{"formula": "orthorhombic zirconium germanate", "sg": "Cmmm", "xc": "revPBE", "mh* (harmonic average over directions) [m_e]": 1.802}
{"formula": "1T-HfS2", "sg": "P-3m1", "case": "+3% biaxial strain in the (0001) plane, other dimensions held", "xc": "PBE+D3(BJ)", "mh* (harmonic average over directions) [m_e]": 0.750, "strain-induced change in total energy [meV per atom]": 18.07, "average in-plane stress (σxx + σyy)/2 (tensile > 0) [GPa]": 4.612}
{"formula": "trigonal CdPbTe2", "sg": "P3m1", "xc": "mBJ", "remark": "doubtful", "mh* (harmonic average over directions) [m_e]": 0.569}
{"formula": "monoclinic lithium sulfate", "case": "-2.25% uniaxial deformation along [010]", "xc": "GGA-PBEsol", "remark": "doubtful", "mh* (harmonic average over directions) [m_e]": 5.870}
{"formula": "monoclinic KLaSiS4", "sg": "P21/m", "case": "biaxially strained by +1.2% in the (001) plane", "xc": "vdW-DF-C09", "remark": "doubtful", "mh* (harmonic average over directions) [m_e]": 0.625}
{"formula": "ScB7N8", "sg": "Cmm2", "xc": "DFT-LDA", "mh* (harmonic average over directions) [m_e]": 2.012}
{"formula": "tetragonal MgCdGe2P4", "sg": "I-4", "case": "biaxially strained by +1.2% in the (001) plane", "xc": "GGA-PBEsol", "mh* (harmonic average over directions) [m_e]": 0.237, "strain-induced change in total energy [meV per atom]": 1.613, "average in-plane stress (σxx + σyy)/2 (tensile > 0) [GPa]": 1.001}
{"formula": "monoclinic ScGaO3", "sg": "C2/m", "xc": "GGA-PBE", "remark": "doubtful", "mh* (harmonic average over directions) [m_e]": 2.071}
{"formula": "fluorite-type magnesium fluoride", "sg": "Fm-3m", "xc": "GGA-PBEsol", "mh* (harmonic average over directions) [m_e]": 1.957}
{"formula": "TiSiC2", "sg": "Cm", "case": "+1.6% biaxial strain in the (001) plane", "xc": "GGA-PBE", "mh* (harmonic average over directions) [m_e]": 0.937, "strain-induced change in total energy [meV per atom]": 6.210, "average in-plane stress (σxx + σyy)/2 (tensile > 0) [GPa]": 5.183}
{"formula": "orthorhombic barium chloride", "sg": "Pnma", "case": "biaxially strained by -2.25% in the (100) plane, cell otherwise fixed", "xc": "rSCAN", "remark": "doubtful", "mh* (harmonic average over directions) [m_e]": 1.248}
{"formula": "Cd4SbB3O10", "sg": "Cm", "case": "-3% biaxial strain in the (010) plane, other dimensions held", "xc": "GGA-PBE", "remark": "doubtful", "mh* (harmonic average over directions) [m_e]": 2.551, "strain-induced change in total energy [meV per atom]": 16.07}
{"formula": "rhombohedral Ga7Te10", "sg": "R32", "case": "at 2 gigapascals", "xc": "GGA-PBEsol", "mh* (harmonic average over directions) [m_e]": 1.196}
{"formula": "orthorhombic WMo3Se8", "sg": "Pmm2", "xc": "r²SCAN", "mh* (harmonic average over directions) [m_e]": 0.917}
{"formula": "MgZn7O8", "sg": "Pm", "case": "-1.5% uniaxial strain along [001], other dimensions held", "xc": "GGA-PBEsol", "mh* (harmonic average over directions) [m_e]": 0.521}
{"formula": "tetragonal Zr2GeSiO8", "sg": "P-4m2", "case": "biaxially strained by -1.5% in the (100) plane", "xc": "DFT-LDA", "remark": "doubtful", "mh* (harmonic average over directions) [m_e]": 2.518}
{"formula": "tetragonal TaSbV2O10", "sg": "P4", "case": "biaxially strained by -1.6% in the (001) plane", "xc": "GGA-PBEsol", "mh* (harmonic average over directions) [m_e]": 2.238, "strain-induced change in total energy [meV per atom]": 3.369, "average in-plane stress (σxx + σyy)/2 (tensile > 0) [GPa]": -2.286}
{"formula": "LaYGeI2", "case": "2D form, +0.75% in-plane biaxial strain", "xc": "r²SCAN", "mh* (harmonic average over directions) [m_e]": 0.552, "strain-induced change in total energy [meV per atom]": 0.903, "mean in-plane 2D stress (positive = tensile) [N/m]": 0.612}
{"formula": "tetragonal LaOBiS2", "sg": "P4/nmm", "case": "+1.5% [110] uniaxial strain, lateral dimensions fixed", "xc": "r2SCAN+rVV10", "mh* (harmonic average over directions) [m_e]": 0.258, "strain-induced change in total energy [meV per atom]": 2.600, "σ (uniaxial, tension positive) [GPa]": 2.392}
{"formula": "W2Mo2S7Se", "case": "2D form, +0.5% in-plane biaxial strain", "xc": "GGA-PBEsol", "remark": "doubtful", "mh* (harmonic average over directions) [m_e]": 2.870}
{"formula": "rhombohedral InGa2AlS6", "sg": "R3", "xc": "GGA-PBE", "mh* (harmonic average over directions) [m_e]": 0.657}
{"formula": "monoclinic CuSbCl4", "sg": "P2/m", "xc": "PBE+D3(BJ)", "remark": "doubtful", "mh* (harmonic average over directions) [m_e]": 3.132}
{"formula": "tetragonal HfSn3O8", "sg": "I-42m", "xc": "GGA-PBEsol", "mh* (harmonic average over directions) [m_e]": 2.164}
{"formula": "InGaAl2P4", "sg": "Cm", "case": "-4.5% biaxial strain in the (001) plane", "xc": "GGA-PBEsol", "mh* (harmonic average over directions) [m_e]": 0.286, "strain-induced change in total energy [meV per atom]": 40.75, "average in-plane stress (σxx + σyy)/2 (tensile > 0) [GPa]": -6.913}
{"formula": "GeSi11", "sg": "P-4m2", "case": "+3.6% biaxial strain in the (001) plane, other dimensions held", "xc": "revPBE", "mh* (harmonic average over directions) [m_e]": 0.177, "strain-induced change in total energy [meV per atom]": 31.05, "average in-plane stress (σxx + σyy)/2 (tensile > 0) [GPa]": 6.091}
{"formula": "NaH", "sg": "Fm-3m", "case": "+1.2% uniaxial strain along [001]", "xc": "PBE+D3(BJ)", "remark": "doubtful", "mh* (harmonic average over directions) [m_e]": 1.480}
{"formula": "monoclinic SnGe3Se4", "sg": "Pm", "case": "+1% uniaxial deformation along [100]", "xc": "DFT-LDA", "remark": "doubtful", "mh* (harmonic average over directions) [m_e]": 0.338}
{"formula": "monoclinic Ga2AlBN4", "sg": "Pm", "case": "biaxially strained by -3% in the (001) plane", "xc": "rSCAN", "remark": "doubtful", "mh* (harmonic average over directions) [m_e]": 0.610}
{"formula": "cubic Cs4Pb3GeBr12", "sg": "Im-3m", "xc": "r²SCAN", "mh* (harmonic average over directions) [m_e]": 0.151}
{"formula": "alpha-lithium aluminate", "sg": "R-3m", "xc": "r2SCAN+D3(BJ)", "mh* (harmonic average over directions) [m_e]": 1.729}
{"formula": "monoclinic ScGaAl2N4", "sg": "Cm", "xc": "GGA-PBEsol", "mh* (harmonic average over directions) [m_e]": 1.686}
{"formula": "orthorhombic calcium carbonate", "sg": "Pnma", "case": "biaxially strained by +2.4% in the (001) plane, cell otherwise fixed", "xc": "SCAN", "remark": "doubtful", "mh* (harmonic average over directions) [m_e]": 3.035}